With r2SCAN meta-GGA, we obtain for the (110) surface of Zr4Cu3 (I4/mmm) (11.4 Å film) a γ$_{surf}$ of 1.76 J/m^2.

With r2SCAN meta-GGA, we obtain for the (010) surface of Ag2SiTe3 (P21/c) (7.3 Å film) a γ$_{surf}$ of 0.22 J/m^2.

With r²SCAN+SOC, we obtain for YPd$_{2}$Si$_{2}$ (100) (I4/mmm) (6.1 Å slab) a γ$_{surf}$ of 1.69 J/m^2.

Calculations on the (10-10) surface of TaMnGe (P-62m) (22.2 Å film) with HSE12s (remark: doubtful: it includes the strain energy of another functional's geometry) yield a γ$_{surf}$ of 2.46 J/m^2.

With WC, we obtain for SrCaNi$_{3}$ (11$\bar{2}$0) (P3m1) (8.0 Å slab) (remark: doubtful: it includes the strain energy of another functional's geometry) a γ$_{surf}$ of 1.30 J/m^2.

With HSE06 hybrid DFT, we obtain for the (11-20) surface of Mg2Cd3S4Te (R3m) (8.3 Å film) a γ$_{surf}$ of 0.37 J/m^2.

Calculations on NiPt (11$\bar{2}$0) (P3m1) (5.3 Å slab) with DFT-LDA (remark: doubtful: it includes the strain energy of another functional's geometry) yield a γ$_{surf}$ of 2.84 J/m^2.

Calculations on Na$_{2}$Li$_{2}$PbSb$_{2}$ (0001) (R$\bar{3}$m) (8.4 Å slab) with HSE06 hybrid DFT yield a γ$_{surf}$ of 0.21 J/m^2.

With r2SCAN meta-GGA, we obtain for ordered Hf$_{0.5}$Ti$_{0.5}$S$_{2}$ (100) (P2$_{1}$) (5.8 Å slab) a γ$_{surf}$ of 0.32 J/m^2.

Calculations on the (010) surface of CoAl2Si2 (C2/m) (7.3 Å film) with DFT-LDA (remark: doubtful: it includes the strain energy of another functional's geometry) yield a γ$_{surf}$ of 1.55 J/m^2.

With MACE-MPA-0 (machine-learned potential), we obtain for the (100) surface of BaPdInSn2 (I4mm) (7.3 Å film) a γ$_{surf}$ of 0.53 J/m^2.

With r2SCAN meta-GGA, we obtain for the (100) surface of Zr4N3 (I4/mmm) (4.5 Å film) a γ$_{surf}$ of 1.58 J/m^2.

With WC, we obtain for K$_{2}$HgCl$_{4}$ (010) (C2/m) (10.4 Å slab) (remark: doubtful: it includes the strain energy of another functional's geometry) a γ$_{surf}$ of 0.16 J/m^2.

With r²SCAN+SOC, we obtain for the (11-20) surface of MgPbF6 (R-3) (8.0 Å film) (remark: doubtful: it includes the strain energy of another functional's geometry) a γ$_{surf}$ of 0.73 J/m^2.

With MS-B86bl, we obtain for the (010) surface of RhCoCuAl3 (Amm2) (6.2 Å film) (remark: doubtful: it includes the strain energy of another functional's geometry) a γ$_{surf}$ of 1.65 J/m^2.

With r2SCAN meta-GGA, we obtain for Sc$_{5}$SnBi$_{4}$ (110) (I4/m) (19.8 Å slab) a γ$_{surf}$ of 0.81 J/m^2.

With HSE06 hybrid DFT, we obtain for Ca$_{2}$MgAg$_{3}$ (10$\bar{1}$0) (P$\bar{3}$m1) (13.0 Å slab) (remark: doubtful: it includes the strain energy of another functional's geometry) a γ$_{surf}$ of 0.70 J/m^2.

With r2SCAN meta-GGA, we obtain for EuCuOSe (100) (P4/nmm) (5.9 Å slab) a γ$_{surf}$ of 0.82 J/m^2.

With vdW-DF-C09, we obtain for Hf$_{8}$Sn (100) (I4/mmm) (9.5 Å slab) (remark: doubtful: it includes the strain energy of another functional's geometry) a γ$_{surf}$ of 2.45 J/m^2.

Calculations on LaNiCu$_{2}$ (11$\bar{2}$0) (R3m) (6.2 Å slab) with PET-OMat-S (machine-learned potential) yield a γ$_{surf}$ of 1.22 J/m^2.

Calculations on In$_{2}$BiTe (001) (Cmcm) (12.3 Å slab) with r2SCAN meta-GGA yield a γ$_{surf}$ of 0.19 J/m^2.

Calculations on Rh$_{2}$NiZn$_{3}$ (10$\bar{1}$0) (P$\bar{3}$m1) (3.6 Å slab) with r2SCAN meta-GGA yield a γ$_{surf}$ of 2.05 J/m^2.

Calculations on CaLaAsSe (11$\bar{2}$0) (R3m) (12.8 Å slab) with DFT (PBEsol) yield a γ$_{surf}$ of 1.02 J/m^2.

With DFT-LDA, we obtain for Mg$_{2}$In$_{7}$ (0001) (P$\bar{3}$1m) (21.9 Å slab) (remark: doubtful: it includes the strain energy of another functional's geometry) a γ$_{surf}$ of 0.71 J/m^2.